Calculated properties

crystal  symmetry  theory  result
Rb₆Pd₂Pt  P3̄m1  DFT (PBE)  formation energy 0.08 eV per atom
Ti₂CuSb₃  P4̄m2  DFT (r2SCAN)  largest atomic moment 0.19 μB; magnetisation 0.05 T; size of the spin polarisation at Fermi level 14 %